Simulation summary

Q: What does HSE give for Pt on Si's site near the interface of pseudomorphic Si0.75Ge0.25 on Si(001) (2.1 Å into the Si0.75Ge0.25 from interface 1, at a site bonded to 4 Si) (remark: one site in one model; one charge is only metastable)?
A: The ET,vert(+2→+1) − EV(Si0.75Ge0.25) is -0.10 eV, the reorganisation energy released in charge state +1 after vertical charge transition from +2 is 0.09 eV and the ΔQ between the relaxed geometries of charge states +2 and +1 is 1.6 amu^½ Å.

Q: What does r2SCAN+rVV10 give for the band of the Si-O stretch of OH bonded to Si (mixed with the motion of the slab's own bonds; the lower in wavenumber of 2 such; one mode per cell) at the reacting site before the step O-HfCl3* + N2H4 → O-HfCl2(NHNH2)* + HCl (earlier: HfCl4 binds at O-H and loses Cl as HCl) on α-cristobalite SiO2(101) slab bearing 4.9 single silanols (≡Si-OH) per square nanometer of surface (in-plane cell area of 1.6 nm²) (remark: such values missed their lab check in r2SCAN+rVV10)?
A: The vibrational frequency in the harmonic approximation is 930 1/cm and the harmonic frequency with H replaced by D is 908 1/cm.

Q: What does r²SCAN give for a Zn atom (bonded to 3 O; to 4 O without the defect; 2.14 Å from the defect) at an O vacancy with two H 3.4 and 5.8 Å away (charge +2; as one H on metal and a hydroxyl; the missing O was bonded to 2 Ga and 1 Zn; the metals nearest to the vacant site are Ga at 1.7 Å, Ga at 2.0 Å, Zn at 2.2 Å, Ga at 3.3 Å and Zn at 3.4 Å) in amorphous gallium-zinc oxide (2:1 Ga:Zn) (remark: not checked against measurements; a learned potential made the glass; includes a lasting rearrangement of the glass; without the cell's charged background, about 0.2 eV higher per unit of positive charge; with the core hole its sign may differ)?
A: The Zn 1s BE shift (initial state only) vs. mean Zn BE of the defect-free film is 1.04 eV and the Zn 1s binding energy shift in the initial-state approximation, relative to the same atom without the defect is 0.79 eV.

Q: What does GGA-PBEsol give for the band of the bend of OH bonded to three Mo (mixed with the Mo-O stretch of OH bonded to three Mo; the lower in wavenumber of 2 such; one mode per cell) at the reacting site after the step H2O → OH* + H* (H2O dissociates at a bond to H) on Mo(110) with a (2×1) half-layer of O in threefold hollows (in-plane cell area of 1.1 nm²) (remark: not checked against measurements; the product may have lower forms)?
A: The infrared intensity per cell for polarization perpendicular to the surface is 4.9 km/mol.

Q: What does HSE give for an O vacancy decorated with 2 H atoms in the interfacial region of HfO2 on Si(001) (2.7 Å into the amorphous HfO2 from interface 1, the upper (001) face of silicon against HfO2) (remark: one site in one model)?
A: The M_tot (spin) for charge state 0 is 0.00 μ_B.

Q: What does one-shot HSE06 on r2SCAN+rVV10 orbitals and geometries give for a free-standing θ-Al2O3(-201) slab (C2/m) with 6 cation layers (orientation referred to a 11.8 Å × 2.9 Å × 5.6 Å cell, 2×1 periodic cell, after adsorption of 2 HF per 41 Å² on each face) (remark: not checked against measurements; sensitive to the arrangement of H; the k-mesh can miss a band edge)?
A: The ionisation energy (mean of both faces) is 7.37 eV, the mean electron affinity of the two faces is 1.24 eV and the calculated band gap (counting any surface states) is 6.13 eV.

Task: estimate the DD-r2SCAN result for a C–Lu defect pair (CO–LuHf) in monoclinic HfO2 in P21/c (minimum-energy configuration at every charge state) (remark: not checked against measurements).
Answer: relaxation volume for q = +3, EF at the VBM 7.7 Å3, defect relaxation volume in charge state +3 at EF = E_CBM 11.4 Å3, dE_f/dε_∥ ((001) biaxial strain, tension positive, charge state +3, EF = E_VBM) -164 meV/% and linear coefficient of E_f(ε) for uniaxial stress in the [100] direction, ε > 0 in tension, charge state +3, εF at the VBM 19 meV/%

Q: What does RPBE on r2SCAN geometries give for Ru diffusion by exchange with a vacancy in IrAl in Pm-3m (begun from Ru on an Al site and an Al vacancy, lowest pair configuration with Ru relocated to an Ir site) (remark: not checked against measurements; an upper bound; activation energies built on it missed their lab check)?
A: The Em (3D) is 1.88 eV and the maximum saddle-point energy of the dopant-moving jumps, with the lowest dopant–vacancy pair as zero is 1.63 eV.

Task: estimate the RPBE//rev-vdW-DF2 result for the reaction Ir(CH2CHCH2)(CO)3(g) + 19/4 O2(g) → Ir(s) + 6 CO2(g) + 2 H2(g) + 1/2 H2O(g) (remark: this method missed its lab check, putting depositions too far uphill).
Answer: reaction energy (electronic) -20.24 eV, free energy of reaction, ΔGr, at 200 °C and a partial pressure of 1 bar for each gas -21.61 eV, free energy of reaction, ΔGr, at 300 °C and a partial pressure of 1 bar for each gas -21.86 eV and free energy of reaction, ΔGr, at 400 °C and a partial pressure of 1 bar for each gas -22.11 eV

Q: What does r²SCAN give for C substituting for N at a mixed (a+c) threading dislocation in AlN in P63mc (b = 1/3⟨11-23⟩, line direction [0001], slip plane (1-100), lowest-energy core found, one defect every 10.0 Å along the line) (remark: not checked against measurements)?
A: The core-site defect level (+1/0) above bulk Ev is 1.58 eV, the core-site defect level (0/-1) above bulk Ev is 2.07 eV, the (+1/0) transition level above the bulk valence band maximum for the defect in bulk material is 0.23 eV and the (0/-1) transition level above the bulk valence band maximum for the defect in bulk material is 1.21 eV.

Q: What does GGA-PBEsol give for S migration by the interstitial mechanism in cubic Sc2O3 in Ia-3 (path: the lowest for long-range travel, charge +2) (remark: not checked against measurements)?
A: The migration energy is 1.00 eV.

Task: estimate the rev-vdW-DF2 result for the reaction Al(N(CH3)2)* → Al* + N(CH3)2* on Al-terminated D023-ZrAl3(110) (remark: the barrier may be too low, as DFT didn't follow the whole path).
Answer: aluminum-nitrogen distance in the activated complex (bond being broken) 3.12 angstrom, abs(ν_imag) at the TS, rigid slab 73 1/cm, Q_ads^TS (Bader, net) -0.68 e and E_ZPE(TS) − E_ZPE(IS) -0.06 eV

Task: estimate the r2SCAN ΔSCF result for a Zn atom (with a share of the trapped electrons; neighbours O at 1.86 and 1.99 Å; nearest metal Ga at 2.37 Å; 1.39 Å from the defect) at an O vacancy (charge 0; the missing O was bonded to 1 Ga and 3 Zn; nearest metals Zn at 1.4 Å, Ga at 1.7 Å, Zn at 2.5 Å, Zn at 2.7 Å and Zn at 2.8 Å) in amorphous gallium-zinc oxide (1:2 Ga:Zn) (remark: not checked against measurements; a learned potential made the glass).
Answer: Zn 2p core-level shift (CLS) from the mean Zn binding energy in the pristine film 0.18 eV

Task: estimate the LAK on r2SCAN geometries result for the O atom (of those within 4 Å) whose 1s level changes most at interstitial H (charge -1) in amorphous In-Ga oxide (In:Ga = 2:1) (remark: such values missed their lab check; a learned potential made the glass; some sites aren't minima in HSE06; some sites include a lasting rearrangement of the glass; most sites probably have a lower form).
Answer: ¹⁷O C_Q magnitude (mean of 32 sites) 3.68 MHz, minimum magnitude of the ¹⁷O quadrupolar coupling constant C_Q over 32 sites 1.59 MHz, highest absolute value of C_Q(¹⁷O) across 32 sites 6.33 MHz, standard deviation (1σ) of the magnitude of the ¹⁷O quadrupolar coupling constant C_Q over 32 sites 1.31 MHz, mean absolute ¹⁷O NQCC (C_Q) for the 10 sites with a first coordination shell of 2 In and 1 Ga 4.38 MHz and mean absolute ¹⁷O NQCC (C_Q) for the 3 sites with a first coordination shell of 2 In and 2 Ga 2.22 MHz

Q: What does ωB97M-V/SMD//B3LYP-D4 give for HF-mediated Si–N bond cleavage in the Si(OH)3-NH2 cluster model of SiN_x in water (associative path, 1 extra explicit water, 1 M etchant) (remark: this method missed its lab check; another of the molecules may react from a side branch more easily; ωB97M-V's Si-N barriers are far below those from measured etch rates)?
A: The gas-phase electronic component of the free-energy barrier at 25 °C is 12.0 kJ mol⁻¹, the continuum solvation correction ΔΔG_solv to the free-energy barrier at 25 °C is -40.3 kJ mol⁻¹, the zero-point correction to the Gibbs free energy barrier at 25 °C is 15.9 kJ mol⁻¹, the thermal enthalpy contribution to the Gibbs free energy of activation at 25 °C is -3.0 kJ mol⁻¹ and the entropic component of the activation free energy (−TΔS, 25 °C) is 46.5 kJ mol⁻¹.

Task: estimate the GGA-PBEsol result for O diffusion along the Σ3 (112)[1-10] symmetric tilt grain boundary in bcc Nb (remark: the same calculation in r2SCAN missed its lab check).
Answer: segregation energy from the energetically most favorable site in bulk niobium (negative if exothermic) -0.29 eV

Q: What does RPBE give for N diffusion along the coincidence interface of Ru(0001) with Ti(0001) (surface cell ratio 16:13, misorientation 13.9°, Ti strain ε1 = 2.2%, ε2 = 2.2%) (remark: the same calculation in r2SCAN missed its lab check; an idealized interface; the defect probably lies lower away from the interface)?
A: The interstitial N migration energy along [2-1-10] is 0.42 eV and the interstitial N migration energy along [01-10] is 0.42 eV.

Q: What does LC-ωPBE-D3(BJ)/SMD//B3LYP-D4 give for the reaction of H2O2 with InF2(H2O)–OIn(OH)2(H2O) (model compound for In2O3) in water that cleaves the In–O linkage but not the reagent's O–O bond (extra explicit waters: 3, etchant: 1 M, path: new group binds to the metal first) (remark: this method missed its lab check; includes the metal's uptake of water; the metal may hold too few waters; forms with a further bridge, which can be much lower, were left out)?
A: The Gibbs free energy of the reactant complex relative to the separated reactants at 25 °C is -59.3 kJ mol⁻¹, the ΔG‡(TS1) vs. separated reactants (In–O formation, 25 °C) is -33.9 kJ mol⁻¹, the Gibbs energy change at 25 °C from the separated reactants to the first intermediate (bond uncleaved, metal bearing a new group other than water) is -55.4 kJ mol⁻¹, the relative Gibbs energy ΔG of INT2 (bond uncleaved, incoming non-water group bound to the metal, 25 °C, separated reactants as zero) is -53.7 kJ mol⁻¹ and the relative free energy of the product complex (PC) at 25 °C, with the sum of the isolated reactants set to zero is -33.6 kJ mol⁻¹.

Q: What does r2SCAN ΔSCF on r2SCAN+rVV10 geometries give for an Al atom (in AlCl2; bonded to 2 Cl, and to 2 O of the surface) of the adsorbed product of the step O-H* + AlCl3 → O-AlCl2* + HCl on hydroxyl-terminated bixbyite In2O3(111) with 3.4 bridging OH groups per square nanometer (coverage 0.56 × 10¹⁴ cm⁻²) (remark: its lab check passed, but had no case like this; its calibration, in a metal, may not carry over; the product may have lower forms)?
A: The Al 2p3/2 core ionization energy (relative to the vacuum level of the surface with no adsorbate, calibrated using one experimental peak) is 78.75 eV.

Q: What does r²SCAN give for Hf0.5Zr0.5O2:(Ta,N) in the polar Pca2₁ phase, 12.5% cation-site Ta and 6.25% anion-site N (zero stress, one Hf14Zr14Ta4O60N4 SQS supercell, coherent switching path through the t-phase) (remark: the same calculation in r2SCAN+rVV10 missed its lab check; the tetragonal structure is distorted; real films switch at far lower fields)?
A: The forward-switching intrinsic Ec, from the steepest gradient of the energy–polarization path is 12.8 MV/cm and the intrinsic switching field from the maximum slope of the energy path, backward is 13.1 MV/cm.

Task: estimate the RPBE result for grain-boundary diffusion of Co in the fcc Cu Σ5 (001) twist boundary (remark: the same calculation in r2SCAN missed its lab check).
Answer: segregation energy from the energetically most favorable site in bulk copper (negative if exothermic) 0.07 eV

Task: estimate the harmonic transition-state theory on RPBE//rev-vdW-DF2 result for the decomposition of chemisorbed or physisorbed CH2C(CH)N to surface-bound CHC(CH)N and H on Co/Si-terminated CoSi2(110).
Answer: log10 of the forward rate coefficient in s⁻¹ at 200 °C 7.2, log10 of the forward rate coefficient in s⁻¹ at 300 °C 8.3, log10 of the forward rate coefficient in s⁻¹ at 400 °C 9.0 and base-10 logarithm of the per-site reverse rate constant in s⁻¹ at 300 °C and unit coverages 10.4

Task: estimate the PBE0-D3(BJ) on r2SCAN+rVV10 geometries result for the reaction Si-O + CH3OH → Si-OCH3 + H-O of one molecule with one Si-O bond in amorphous SiO2 with one OH group to six Si (modelled as Si36O75H6) (at one 1.61 Å bond picked for a low product, with the attacked Si bonded to 4 O, and the leaving O to 2 Si at an angle of 141° to the bond) (remark: the glass is a bond-switching model).
Answer: calculated supercell bandgap at the Γ point prior to insertion of the molecule 8.18 eV, calculated reactant-state energy gap of the cell at the Gamma point (molecule alongside) 7.81 eV, calculated transition-state band gap at Γ 7.94 eV and calculated Γ-point band gap of the product supercell 7.54 eV

Task: estimate the r²SCAN result for a B–Cd defect pair (BGa–CdGa) in GaN (charge -1, C1 symmetry, local vibrational mode: the 2nd highest of 7) (remark: may lie within the host's longitudinal optical band).
Answer: fractional contribution of the defect's boron atom to the kinetic energy of the mode 0.24, modal KE fraction (N neighbour, 1.57 Å from defect B) 0.20, modal KE fraction (N neighbour, 1.65 Å from defect B) 0.11, squared amplitude of the normalized mass-weighted eigenvector on a nearby N atom (larger value of 2 such atoms) 0.10, mode kinetic energy fraction on the smaller contributor of 2 nearby N atoms 0.07 and modal KE fraction (N neighbour, 1.69 Å from defect B) 0.06